Computed values

- orthorhombic Al1 As8 In7 in No. 25, silicon-for-arsenic substitution (site 5 of 6), 12.5% Si: HSE theoretical gap between filled and empty levels 0.000 eV
- orthorhombic Al1 Cu1 S1 Se1 in No. 40: r²SCAN energy of formation -0.81 eV/atom
- monoclinic As2 Bi1 La6 P2 Sb1 in No. 12: r²SCAN density of states within about 0.4 eV of the Fermi level 0.107 states/eV per atom, energy of mixing from La6As2SbBi3 and La6As2SbP3 in the C2/m structure 37.22 meV/atom
- (001) rock salt SrPo surface, 10.1 Å film: HSEsol electron affinity 2.38 eV
- AgCuSb in P4/nmm, Pb substituting for Sb, 1 in 8: mBEEF density of states within about 0.4 eV of the Fermi level 0.309 states/eV per atom
- tetragonal Fe2 Ge1 La2 Si1 in No. 99, neutral iron interstitial, 24-atom cell: vdW-DF-C09 density of states within about 0.4 eV of the Fermi level 0.913 states/eV per atom
- trigonal Ga1 In1 Te2 in No. 156: HSE06+D3 theoretical smallest direct gap 1.019 eV
- monoclinic NiC4N2H8O4 in No. 12, chlorine-for-oxygen substitution, 1 in 8: vdW-DF (remark: doubtful: it includes the strain energy of another functional's geometry) substitution energy 3.03 eV
- RuWO5 in Pmma, neutral F interstitial, 28-atom cell: MS0 density of states within about 0.4 eV of the Fermi level 0.182 states/eV per atom
- tetragonal Ag2 Cu1 P1 Se4 in No. 82, germanium-for-phosphorus substitution, 1 in 5: HSE (remark: doubtful: it includes the strain energy of another functional's geometry) substitution energy -0.02 eV
- Hf3S5Te in P31m, sheet, 2 layers: rVV10 mean electron mass 0.44 m_e
- tetragonal Bi1 In1 in No. 129, tellurium-for-indium substitution, 1 in 16: BLYP density of states within about 0.4 eV of the Fermi level 0.359 states/eV per atom
- monoclinic Au4 Ba3 Pd4 Ru1 in No. 3: r²SCAN volume 21.4 Å³/atom
- (10-10) hexagonal Al6 Fe1 Si2 surface in No. 189, 11.5 Å film: PBEsol+DMFT largest lasting moment of a d shell in the paramagnet 0.213 μB, largest instantaneous moment of a d shell 1.622 μB, mass enhancement of the quasiparticles 1.154
- (110) tetragonal Ir4 Mg1 surface in No. 87, 12.9 Å film: PET-MAD-S 1.6 (machine-learned potential) surface energy 2.98 J/m2
- V4Pd in Fmmm, (100) surface, 6.1 Å film: GGA-PBEsol density of states within about 0.2 eV of the Fermi level 1.133 states/eV per atom, spin polarisation near the Fermi level 8.77 %, largest spin moment on one atom 1.233 μB
- tetragonal Co3 Ti2 Zr1 in No. 123: r²SCAN density of states within about 0.4 eV of the Fermi level 0.859 states/eV per atom
- triclinic Al3 Ca1 Ge1 in No. 1: r2SCAN-L energy of formation -0.26 eV/atom
- orthorhombic Ir1 Ni5 in No. 38, neutral vacant nickel site (site 3 of 5), 36-atom cell, Ni-rich: GGA-PBEsol defect formation energy 1.54 eV
- (010) orthorhombic Au1 Co1 K2 O4 surface in No. 38, 11.1 Å film: PBEsol+U net moment 0.25 μB/atom
- cubic Ru2 Sc1 Zr1 in No. 225, neutral vacant scandium site, 32-atom cell: r²SCAN mean outward shift of the defect site's first shell of neighbours 0.014 Å, largest shift of a host atom 0.079 Å
- monoclinic F2 Fe1 O2 Sb1 in No. 15, arsenic-for-oxygen substitution, 1 in 12: r²SCAN lattice constant a 12.30 Å, lattice constant b 5.111 Å, lattice constant c 5.551 Å, mean distance from the doped site to its 3 nearest neighbours 2.134 Å, change in volume per atom 5.869 %
- Fr4HfTe4 in I-42m, (110) surface, 10.9 Å film: HSE (remark: doubtful: it includes the strain energy of another functional's geometry) surface energy 0.16 J/m2
- cubic Co1 Ni1 Zn1 Zr1 in No. 216: r²SCAN density of states within about 0.2 eV of the Fermi level 0.814 states/eV per atom, mean Fermi velocity 3.129 10⁵ m/s
- CaMgF4, (001) film, about 8 Å thick (on the ordered crystal's own axes), with Cl for the outermost F: HSEsol ionization energy 8.35 eV
- ZrMn6AlSn5 in P-6m2: PBEsol+DMFT largest lasting moment of a d shell in the paramagnet 2.213 μB, largest instantaneous moment of a d shell 2.791 μB
- (11-20) hexagonal Al1 In3 O6 surface in No. 187, 6.8 Å film: GGA-PBEsol electron affinity 4.94 eV
- hexagonal Ba1 Bi1 Li1 in No. 194: HSE energy of formation -1.00 eV/atom
- orthorhombic Au5 Ba2 Pt5 in No. 47: MS-B86bl density of states within about 0.4 eV of the Fermi level 0.478 states/eV per atom
- (110) monoclinic Fe5 Pd1 Pt4 surface in No. 10, 9.2 Å film: HSE net moment 1.86 μB/atom
- (10-10) hexagonal Al3 La3 Rh1 Sn2 surface in No. 189, 19.3 Å film: r²SCAN work function 3.05 eV
- orthorhombic Ge2 Sc1 Sn1 in No. 63: GGA-PBEsol energy of formation -0.33 eV/atom